HSEsol predicts that CaCdSe2 (No. 129) has a net magnetic moment μ of 0.00 Bohr magnetons per atom.
a fit to the RPA's screening (on r2SCAN's bands) predicts that HgCdS2 (No. 156) has a range-separation parameter μ of 1.21 Å⁻¹.
the Bethe-Salpeter equation for an X-ray absorption spectrum (on r2SCAN's bands) predicts that PON (No. 9) has a BSE absorption cross-section at the first N K-edge peak of 2.78 Mb.
PBEsol predicts that Ba2In2Se5 (No. 61) (temperature: 300) has a PBEsol-BTE ratio of four-phonon to total scattering for heat-transporting modes at T = 300 K of 7.0 % and a phonon mean free path at 50% cumulative lattice thermal conductivity at 300 K (BTE, PBEsol) of 25.1 nm.